scalar-relativistic PBE0 run on isolated system of one neutral ruthenium atom and one neutral cesium atom, state: lowest found, energy reference: free atoms (remark: not checked against measurements) finished: E_int at R = 2.4 Å = -0.497 eV